1. rhombohedral CaTlInPbCl6 (space group R3), lattice fixed to that of CaTlInPbBr6: DFT-r2SCAN hole mass (harmonic mean over directions) 4.775 m_e
2. tetragonal Rb2Cu2TiS4 (space group P4_2/mcm), (001) in-plane biaxial strain of +1%, no out-of-plane cell relaxation: DFT-PBEsol (remark: doubtful) hole mass (harmonic mean over directions) 1.189 m_e